Calculated properties

rhombohedral AgGaSSe (R3m) by r²SCAN+D3(BJ) → V/N 20 A^3/atom
half-Heusler LiZnP, +2% biaxial strain in the (001) plane, other dimensions held by DFT (PBE) → lowest q = 0 optical phonon frequency ν_opt (minus sign if imaginary) 208.5 cm⁻¹